O migration by the interstitial mechanism in ZrSi2 [Cmcm] (at the highest saddle for diffusion within the (010) plane, O next to 2 Si and 1 Zr) was studied in r2SCAN, where its vibrational energy ħω of O in the fixed host (lower of two modes across the path) equals 36 meV and its vibrational energy ħω of O in the fixed host (higher of two modes across the path) equals 95 meV.